First-principles data

## a Si dangling bond (backed by three Si) near the interface of SiO2 on Si(001), 0.7 Å into the Si from interface 2, total charge 0, reaction: Si• + H2 → Si-H + H
HSE06 results
remark: one path at one site in one model; an end point may not be fully relaxed; this method missed its lab check
reaction energy from isolated reactants to isolated products: 1.12 eV

## amorphous In-Ga oxide (In:Ga = 1:1), O atom (bonded to 2 In and 2 Ga; 2.85 Å from the defect) at an O vacancy (charge +2; the missing O was bonded to 3 In and 1 Ga; nearest metals In at 2.4 Å, In at 2.4 Å, Ga at 2.5 Å, In at 2.6 Å and Ga at 3.1 Å)
LAK on r²SCAN geometries results
remark: such values missed their lab check; a learned potential made the glass; includes a lasting rearrangement of the glass
¹⁷O quadrupolar coupling constant C_Q: 1.78 MHz

## step CH3OH* → CH2OH* + H* on TMM-precovered Ru(10-15) (2.2 TMM/nm²), 1.35 nm² cell, tmm: trimethylenemethane
rev-vdW-DF2 results
remark: this method missed its lab check on clean surfaces' barriers; the layer has a lower arrangement that the search missed; the barrier may be far too high, as the path may not begin at the reactant's lowest pose; counts from the reactant's rearranged layer; the top may be too high, as its layer is in a higher form than the reactant's; the search may have missed a lower arrangement of the layer; any barrier to entering the layer is left out
apparent activation barrier, referenced to the gas-phase reactant: -0.17 eV

## diamond(111), with one H on each top C atom, after adsorbing 6.8 HF per nm², reaction HF(g) → HF(surface, split or whole), lateral cell area of 0.88 nm²
rev-vdW-DF2//r²SCAN+rVV10 results
remark: r2SCAN+rVV10 missed its lab check on metals; a rebuilt layer, which a real surface needn't reach
mean differential reaction energy over the range from zero to this coverage: 0.08 eV
mean energy of reaction for raising the coverage from 4.6 per nm² to this value: -0.46 eV

## indium(III) phosphide (F-43m), As_In at the In core of the 30° Shockley partial dislocation, Burgers vector 1/6⟨112⟩, line along ⟨110⟩, glide plane (111), core structure: glide set, with its core atoms paired along the line, one defect per 16.7 Å of line
dielectric-dependent r²SCAN hybrid on r²SCAN geometries results
remark: the same calculation in r2SCAN missed its lab check in Si; includes the potential of a charged line, which depends on the cell
defect–dislocation binding energy (>0 attractive), Fermi level 65% up the band gap, core charge +2, bulk charge +1: 1.67 eV

## reaction Si2Cl6* → SiCl2SiCl3* + Cl* on Si-terminated NiSi2(111) precovered with 5.2 CH2CHCH2 per nm², simulation cell of 1.15 nm² in the surface plane
harmonic transition-state theory on r²SCAN+rVV10//rev-vdW-DF2 results
remark: the same calculation in rev-vdW-DF2 missed its lab check on clean surfaces' barriers; the layer has a lower arrangement that the search missed; the surface itself rearranges; the search may have missed a lower arrangement of the layer; the barrier may be too low, as DFT didn't follow the whole path; may be too fast, as any rise to the separated fragments isn't counted
log10 of the reactive uptake coefficient at 300 °C, excluding site blocking by the layer: -20.1

## GaSb (F-43m) at a substitutional Mg doping level of 5.5×10²⁰ cm⁻³ (Ga-site dopant fraction x = 3.12%), neutral dopants in a periodic supercell, lattice constants fixed at the undoped r2SCAN+rVV10 values, without SOC
LAK on r²SCAN geometries results
remark: not checked against measurements
Fermi-surface band velocity as a fraction of the undoped band's, corrected for folding by the dopant superlattice: 0.97
band-unfolding weight on the Fermi surface: 95 %
Mg-projected weight of the band at EF: 0.5 %
projection of the pristine host band onto the atom the dopant replaces, at the Fermi surface: 0.8 %

## Ni2Al3 (P-3m1), silver-for-nickel substitution (AgNi), element-rich limits at μi = μi(pure element) or where a vacancy formation energy reaches zero, other compounds neglected
r²SCAN results
remark: not checked against measurements
Ag impurity formation energy in the Ni-rich limit, referenced to bulk Ag: 1.78 eV
Ag impurity formation energy in the Al-rich limit, referenced to bulk Ag: 0.18 eV

## gas-phase dissociative electron attachment e⁻ + Ti(CH2tBu)Cl3 → TiCl3⁻ + CH2tBu
B2GP-PLYP-D3(BJ)//ωB97X-D3(BJ) results
remark: not checked against measurements
0 K thermochemical threshold energy: 0.31 eV

## molybdenum mononitride (Pnma), Fe dissolved, element-rich limits at μi = μi(pure element) or where a vacancy formation energy reaches zero, other compounds neglected
PBEsol on r²SCAN geometries results
remark: the same calculation in r2SCAN missed its lab check; the perfect host can distort, which makes this less sure; this route is in doubt
equilibrium activation energy for diffusion by the Mo vacancy mechanism, relative to its most stable site (Mo-rich limit): 3.51 eV
equilibrium activation energy for diffusion by the Mo vacancy mechanism, relative to its most stable site (N-rich limit): 2.44 eV

## Si(100)-(2×1), with one H on each dimer atom, band of the bend of CH bonded to two C (mixed with the C-C stretch of CH bonded to two C; the 2nd highest in wavenumber of 7 such; one mode per cell) at the reacting site after the step Si-H* + CoCp2 → Si-C5H5* + CoH(C5H5), 1.2 nm² cell
r²SCAN+rVV10 results
remark: the product may have lower forms
harmonic wavenumber: 1309 cm⁻¹

## 3C-SiC (F-43m) with S on 6.25% of the Si sites (3.0×10²¹ cm⁻³), periodic array of neutral dopants, at the undoped r2SCAN lattice, site symmetry 3m, no spin-orbit coupling
r²SCAN results
remark: not checked against measurements; another form is close in energy, and other methods may prefer it; the conduction band edge is ill-defined
shift on doping of the fourth-lowest level into which the conduction band edge splits: 2.054 eV
weight in the spectral function of the fourth-lowest split conduction-band-edge level: 8 %

## a-In-Ga-O (cation ratio In:Ga = 2:1), O atom (bonded to 4 In; 3.37 Å from the defect) at an O vacancy (charge +2; the missing O was bonded to 2 In and 1 Ga; nearest metals Ga at 2.0 Å, In at 2.3 Å, In at 2.6 Å, Ga at 2.9 Å and Ga at 3.7 Å)
r²SCAN results
remark: such values missed their lab check; a learned potential made the glass
¹⁷O quadrupolar coupling constant C_Q: -2.62 MHz
η (EFG): 0.85

## monoclinic zirconium dioxide (P2_1/c), scandium-niobium pair (ScZr–NbZr), in the q = 0 charge state
r²SCAN results
remark: such values missed their lab check, which had only other elements
initial-state Zr 3d core-level shift ΔEB with respect to the perfect crystal for the atom at 3.2 Å from the defect centre: 0.08 eV

## bond scission in MoN(PF3)3* to give MoN(PF3)2* and PF3* on a β-Mo2N(001) slab terminated by Mo and N atoms
rev-vdW-DF2 results
remark: this method puts whole depositions too far uphill; the program warned about an electronic state
ΔrE for separately adsorbed species: -0.08 eV

## single Y interstitial in amorphous sp² BN, in charge state +1, EF = (E_VBM + E_CBM)/2, averaged over the most favourable site per cell
HSE06 on r²SCAN geometries results
remark: not checked against measurements; the glass is a bond-switching model; the glass settled further in some cells
solution energy relative to an isolated Y atom: -6.22 eV